Compound & Symmetry & System & Theory & Remark & E$_f$ [eV] \\
\hline
Ti3WC2 & Ima2 & neutral C vacancy (next to 4 Ti and 2 W), 24-atom cell, from the pure elements & r2SCAN+SOC & doubtful: it includes the strain energy of another functional's geometry & 2.5 \\
CuAu-I AlGaAs$_2$ & - & $\mathrm{Cu_{i}}^{×}$ defect, 32-atom cell, from the pure elements & PBE & - & 1.8 \\
Al$_2$CoRu & P4/mmm, no. 123 & $\mathrm{Al_{Co}}^{×}$ defect, 32-atom cell, from the pure elements & r2SCAN & - & 0.8 \\
ZnHgSeTe & R3m, no. 160 & $\mathrm{Cu_{i}}^{×}$ defect, 28-atom cell, from the pure elements & PBEsol & doubtful & 1.0 \\